DFT results

At the r2SCAN level, an O atom (bonded to 2 Ga and 1 Zn; 2.94 Å from the defect) at an O vacancy (charge 0; the missing O was bonded to 1 In, 1 Ga and 2 Zn; nearest metals In at 1.6 Å, Zn at 1.8 Å, Ga at 2.3 Å, Zn at 2.8 Å and Ga at 3.4 Å) in a-InGaZnO₄ (cooling rate 270 K/ps) (remark: not checked against measurements; a learned potential made the glass; with the core hole its sign may differ) shows an initial-state O 1s binding-energy shift (relative to its element's mean in the defect-free film) of 0.06 eV and an initial-state O 1s binding-energy shift (relative to the same atom without the defect) of 0.22 eV.